[DFT-HSE06] ordered In0.125Al0.875N [Cm], platinum on the indium site, chemically ordered alloy: distance from the Pt atom to its nearest neighbour, N (charge -1) = 2.06 Å, displacement of the Pt atom from the lattice site (charge -1) = 0.31 Å, distance from the Pt atom to its nearest neighbour, N (charge -2) = 2.05 Å, displacement of the Pt atom from the lattice site (charge -2) = 0.49 Å, distance from the Pt atom to its nearest neighbour, N (charge -3) = 2.07 Å, displacement of the Pt atom from the lattice site (charge -3) = 0.57 Å